Simulation summary

At the r2SCAN+rVV10 level, SmAg(C2O4)(SO4)·2H2O (P2_1/c, monoclinic) shows a 2p-projected electron count per C site in the occupied bands of 1.8, a C 2p-band center vs. VBM (occupied states) of -7.33 eV, a 3p-projected electron count per S site in the occupied bands of 1.2, a S 3p-band center vs. VBM (occupied states) of -7.26 eV, a 2p-projected electron count per O site in the occupied bands of 4.8 and an O 2p-band center vs. VBM (occupied states) of -4.32 eV.